Simulation summary

Within r²SCAN, a dilute As solute in ThRhGa [P$\bar{6}$2m, #189] (remark: it replaces Ga; with a chemical potential of -0.87 eV for the replaced atom) is found to have an enthalpy of solution from the pure element of -1.45 eV.

A complex of calcium-site lanthanum and fluorine-site oxygen in fluorite calcium fluoride was studied in r²SCAN (remark: the host may rearrange around La_Ca–O_F(+2); the host may rearrange around O_F(+1)), where its binding energy of the complex for $\mathrm{La_{Ca}}^{+}$ + $\mathrm{O_{F}}^{+}$ -> ($\mathrm{La_{Ca}}$-$\mathrm{O_{F}}$)$^{2+}$ (> 0 is attractive) equals -0.43 eV.

Calcium-site lithium in Ca$_{4}$AsPO [I4mm, #107] (site 4b at 0 0.5 0.17) was studied in r2SCAN with HSE06 band edges, where its (0/-) CTL above the VBM equals 0.02 eV and its (0/-) CTL below the CBM equals 2.01 eV.

Within HSE, the (100) surface of Mg(NO3)2 [Pa-3] (ending in O over NO, from the bulk band edges) is found to have a CBM depth below vacuum of 4.31 eV.

A random alloy of Gd$_{0.25}$Er$_{0.75}$VO$_{4}$ [I4$_{1}$/amd, #141] was studied in r²SCAN, where its formation energy from the elements equals -3.30 eV/atom.

Within HSE, the (010) surface of SrCaSn2O6 [Pmn21] (ending in 2 O over Ca, from the bulk band edges) is found to have a CBM depth below vacuum of 4.08 eV.

Within HSE, a random alloy of ZnTeS (24.4% S) [F$\bar{4}$3m, #216] is found to have a computed band gap including spin-orbit coupling of 1.94 eV, a computed band gap bowing parameter of 2.35 eV and a bowing parameter b (with SOC) of 2.41 eV.

A (110)-oriented surface of Sr$_{3}$Pt$_{4}$Al$_{4}$ [I$\bar{4}$3m, #217] (outermost layer 2 Sr, subsurface Pt) was studied in r²SCAN, where its vacuum work function equals 2.67 eV.

A vacancy on the sulfur sublattice in PbFCl-type NdSF was studied in r2SCAN with HSE06 band edges (remark: further charges may be stable), where its emission FWHM at 300 K for hole capture in charge state +1 equals 0.45 eV.

Within HSE, selenium-site antimony in GeAsSe [Pnna, #52] is found to have a (+/0) CTL above the VBM of 0.73 eV, a (+/0) CTL below the CBM of 1.58 eV, a (0/-) CTL above the VBM of 1.44 eV and a (0/-) CTL below the CBM of 0.86 eV.

A complex of hafnium-site aluminum and hafnium-site aluminum in HfO$_{2}$ (hafnia) [Pca2$_{1}$, #29] was studied in HSE (remark: the host may rearrange around Al_Hf–Al_Hf(0)), where its metastable (0/-) CTL above the VBM equals 1.98 eV and its metastable (0/-) CTL below the CBM equals 4.11 eV.

A (010)-oriented surface of LaNiGe$_{2}$ [Cmcm, #63] (outermost layer Ge, subsurface La) was studied in r²SCAN, where its isotropic part of the surface stress tensor (positive for tension) equals 0.2 N/m.

Y vacancy in BaY2Te4 [Pnma] (site 4c at 0.06 0.25 0.39, in the growth that favours it most) was studied in r2SCAN+rVV10 with HSE06 band edges (remark: further charges may be stable), where its formation energy (charge +1, Fermi level at VBM) equals 1.97 eV, its formation energy (charge -1, Fermi level at VBM) equals 2.71 eV, its formation energy (charge -2, Fermi level at VBM) equals 3.13 eV and its formation energy (charge -3, Fermi level at VBM) equals 3.79 eV.

Within r2SCAN+rVV10, a (001)-oriented surface of AgCuPSe$_{4}$ [I$\bar{4}$, #82] (outermost layer P, subsurface 2 Se and, on the other side, outermost layer 2 Se, subsurface AgCu) is found to have a mean E$_{surf}$ of 0.46 J/m2 and a mean surface stress (f$_{xx}$ + f$_{yy}$)/2 (tension positive) of 0.7 N/m.

Within r²SCAN, a neutral O vacancy in CaSn2O5 [P-1] (site 2i at 0.3 0.37 0.65, O-rich) is found to have an E$_{f}$ of 3.57 eV.

A (001)-oriented surface of Sr$_{2}$NiPt$_{3}$Al$_{4}$ [P$\bar{4}$m2, #115] (outermost layer Sr, subsurface Pt) was studied in r²SCAN, where its vacuum work function equals 2.08 eV.